Simulation summary

Formula  Space group  Method  Magnetic moment per atom [Bohr magnetons per atom]
CaGeN2  I-42d  DFT-HSE06  0.00
rhombohedral Ti₂TaGe₂C₂  No. 166  DFT-r2SCAN  0.00